When Sr3TaTi2O9 (space group P-3m1) is calculated with r2SCAN meta-GGA, the density of states within about 0.4 eV of the Fermi energy is 0.204 states/eV per atom.
When monoclinic Al₂GaS₃ (space group C2/m) is calculated with PBEsol+D3(BJ) (remark: doubtful: it includes the strain energy of another functional's geometry), the E_f is -0.82 eV per atom.
We ran r²SCAN+D3(BJ) on Ti substituting for V in a sheet of V2CdBr6 (1 in 10) (remark: doubtful: it includes the strain energy of another functional's geometry) and found that its energy of substitution is -0.23 eV.
We ran PET-MAD-S 1.6 (machine-learned potential) on a neutral native N interstitial in monoclinic Hf₂Zr₃C₂N₃ (space group Cm) (relative to the pure elements, supercell of 30 atoms) and found that its formation energy is 1.62 eV.
When the (1 1 0) tetragonal Sc₅CoNi₄ surface (space group P4/mmm) (6.6 Å thick film) is calculated with DFT (PBEsol), the density of states within about 0.2 eV of the Fermi energy is 0.763 states/eV per atom and the maximum local spin moment is 0.000 Bohr magnetons.
When Ti substituting for Bi in Li2AgBiCl6 (space group R3) (1 in 4) is calculated with HSE06 hybrid DFT, the net magnetic moment of the simulation cell (spin only) is 1 Bohr magnetons and the maximum local spin moment is 0.900 Bohr magnetons.
When UPO4Cl (space group Cmcm) is calculated with SevenNet-l3i5 (machine-learned potential), the polycrystalline shear modulus in the Voigt-Reuss-Hill approximation is 32.88 GPa, the E_VRH is 87.77 GPa, the Poisson's ratio (Voigt–Reuss–Hill average) is 0.335, the speed of sound (longitudinal, polycrystalline) is 4.880 km/s, the transverse sound velocity vt of the polycrystalline aggregate is 2.433 km/s and the Debye temperature derived from elastic moduli is 324.4 K.
When tetragonal Fe₄PtPd₂Ni₃ (space group P4mm) is calculated with DFT (PBEsol), the lowest q = 0 optical phonon frequency ν_opt (minus sign if imaginary) is 53.69 cm⁻¹.
When GaSi3C3N (space group Pm) is calculated with r2SCAN meta-GGA, the volume is 10.5 Å³/atom.
When rhombohedral La₂Al₂Se (space group R3̄m) is calculated with N12, the density of states within about 0.2 eV of the Fermi energy is 0.526 states/eV per atom.
When the (112̄0) trigonal SrCuO₆I surface (space group P312) (7.7 Å thick film) is calculated with SevenNet-l3i5 (machine-learned potential), the surface formation energy is 0.80 J/m2.
When a neutral N vacancy (site 6 of 6) in Cr3NbTi2N6 (space group P3m1) (48-atom cell, from the pure elements) is calculated with r2SCAN meta-GGA, the formation energy is 2.23 eV.
We ran DFT (PBEsol) on a neutral W antisite on the Pt site (site 4 of 5) in tetragonal WRhPt₁₄ (space group P4/mmm) (32-atom supercell) and found that its density of states within about 0.4 eV of the Fermi energy is 1.035 states/eV per atom.
We ran HSE06 hybrid DFT on a neutral Ga vacancy defect (site 2 of 3) in tetragonal Sr₂Rh₃PtGa₄ (space group P4̄m2) (relative to the pure elements, supercell of 30 atoms) (remark: doubtful: it includes the strain energy of another functional's geometry) and found that its formation energy is 2.14 eV.
We ran PET-MAD-S 1.6 (machine-learned potential) on rhombohedral InAu₂Sb (space group R3̄m) and found that its lowest q = 0 optical phonon frequency ν_opt (minus sign if imaginary) is 80.18 cm⁻¹.
We ran r2SCAN meta-GGA on the (0 0 1) monoclinic MnFe₃Ni₂ surface (space group C2/m) (10.4 Å thick film) and found that its net spin moment is 2.24 μ_B/atom.
We ran r2SCAN meta-GGA on a neutral Rh antisite on the In site in tetragonal Rh₂PtIn (space group P4/mmm) (32-atom supercell) and found that its density of states within about 0.4 eV of the Fermi energy is 0.900 states/eV per atom.
When the (1 0 0) orthorhombic Ga₃NPAs surface (space group Imm2) (7.4 Å thick film) is calculated with MS2 (remark: doubtful: it includes the strain energy of another functional's geometry), the surface formation energy is 0.68 J/m2.
When a Pt-for-B substitution in c-BP (on 1 of 27 sublattice sites) is calculated with DFT (PBEsol) (remark: doubtful), the net magnetic moment of the simulation cell (spin only) is 0.116 Bohr magnetons and the maximum local spin moment is 0.016 Bohr magnetons.
We ran DFT (PBEsol) on a neutral Ag antisite on the Au site (next to 6 Ag and 7 Au) in rhombohedral PtAu₈Ag₆ (space group R3̄) (30-atom supercell) and found that its density of states within about 0.4 eV of the Fermi energy is 0.280 states/eV per atom.
We ran r2SCAN meta-GGA on a Si-for-Ge substitution in monoclinic CaGeP₂O₈ (space group C2/c) (on 1 of 4 sublattice sites) and found that its energy of substitution is -3.12 eV.
We ran SCAN+rVV10 on tetragonal RuIr₄ (space group I4/m) and found that its density of states within about 0.2 eV of the Fermi energy is 0.813 states/eV per atom.
When the (010) surface of RbH2OF (space group Pnma) (8.3 Å film) is calculated with vdW-DF3-opt2, the valence band maximum below the vacuum level is 6.59 eV.
When the (1 0 0) tetragonal BaPb₂F₅I surface (space group P4/nmm) (6.0 Å thick film) is calculated with r2SCAN meta-GGA, the calculated bandgap is 3.76 eV.
We ran optB86b-vdW on rhombohedral AuGaS₂ (space group R3̄m) and found that its calculated Eg^dir is 1.294 eV.
We ran PET-OMat-S (machine-learned potential) on a neutral Si-on-Cr antisite (site 2 of 2) in Cr5MnSi2 (space group P-4m2) (32-atom cell, from the pure elements) and found that its formation energy is 0.81 eV.
We ran r2SCAN meta-GGA on HfZr3Rh4Cu4Zn4 (space group I222) and found that its volume is 15.1 Å³/atom.
When CuInGa3 (space group P21/m) is calculated with PET-OMat-S (machine-learned potential) (remark: without LO-TO splitting), the ω_max(Γ) is 189 cm⁻¹.
When Gd substituting for Rh in Rh (space group Fm-3m) (1 in 27) is calculated with r2SCAN meta-GGA, the density of states within about 0.4 eV of the Fermi energy is 1.351 states/eV per atom, the spin polarisation in the vicinity of the Fermi level is 0.17 %, the net magnetic moment of the simulation cell (spin only) is 6.582 Bohr magnetons and the maximum local spin moment is 6.999 Bohr magnetons.
We ran MS1 on a Br-for-O substitution in CaO (on 1 of 16 sublattice sites) (remark: doubtful: it includes the strain energy of another functional's geometry) and found that its energy of substitution is 6.41 eV.
When the (10-10) surface of Sc3FeIn3Ge2 (space group P-62m) (18.3 Å film) is calculated with DFT (PBEsol), the ⟨dNN⟩ is 2.697 Å, the film thickness measured between the outermost atomic centers is 16.52 Å and the smallest interatomic separation is 2.579 Å.
When the (112̄0) trigonal PtCu₂Al₂ surface (space group P3m1) (4.1 Å thick film) is calculated with DFT (PBEsol), the work function φ is 4.55 eV.